Simulation summary

CsRbHfO3 [P21/m] / r²SCAN / magnetic moment per atom: 0.00 Bohr magnetons per atom